Computed values

Crystal, Symmetry, Case, observed, Theory, Result
K2Na8O5, I4/mmm, -, -, PBE, net magnetic moment μ 0.00 μ_B/atom
K3AuO2, Ibam, -, -, r2SCAN+rVV10, formation energy -1.14 eV atom⁻¹
CsAsO3, C2221, -, -, HSE06, calculated energy gap 5.42 eV
NaScSe2, R-3m, -, -, r2SCAN+rVV10, theoretical density 4.15 g cm⁻³; formation energy with respect to competing phases -143 meV atom⁻¹; crystal binding energy relative to isolated atoms 4.54 eV atom⁻¹
Ti6PtZnN2, Fm-3m, -, -, r2SCAN, theoretical density 7.02 g cm⁻³; formation energy with respect to competing phases 19 meV atom⁻¹; crystal binding energy relative to isolated atoms 5.64 eV atom⁻¹; density of states at the Fermi energy 0.81 per eV per atom
SrCdZn, P-6m2, -, -, r2SCAN, theoretical density 5.35 g cm⁻³; formation energy with respect to competing phases 31 meV atom⁻¹; crystal binding energy relative to isolated atoms 1.73 eV atom⁻¹; density of states at the Fermi energy 0.70 per eV per atom
YCo2B2, P-1, NSP calculation, -, PBE, shear modulus G 77 GPa; tensile modulus 201 GPa
Fe3CrO6, Pc, -, -, r2SCAN+U, mean atomic volume 10.0 Å³ per atom
LaSm2Nb3O12, I4_1/amd, -, -, r2SCAN, theoretical density 5.34 g cm⁻³; formation energy with respect to competing phases 99 meV atom⁻¹
NdNiGa, Pnma, NSP calculation, -, PBE, theoretical density 7.77 g cm⁻³; density of states at the Fermi energy 0.64 per eV per atom
Na5Hg3, Pbam, -, -, PBE, mean atomic volume 28.1 Å³ per atom
KI3, C2/m, -, KI3 (phase not stated): formation enthalpy = -320.5 kJ/mol (298 K), PBE, formation energy -0.74 eV atom⁻¹